fluorinated monoclinic HfO2(-111), with 18.3 F per nm², after adding 6.1 HF per nm², one impact of a neutral 50 eV Ar atom, 0° incidence (along the normal), aimed 0.1 Å from the top Hf atom, passing an F 1.6 Å above the top at 1.11 Å and another F 1.2 Å above the top at 1.72 Å, slab temperature 0 K / r²SCAN molecular dynamics (remark: not checked against measurements; one trajectory, not a mean) / Ar reflection angle (from the surface normal): 25 ° / θ_scat of reflected Ar (measured from the incident direction): 155 ° / exit angle of the HF ejected from the front (from the normal, the lower of its 2 distinct values): 41 degrees / exit angle of the HF ejected from the front (from the normal, the higher of its 2 distinct values): 83 degrees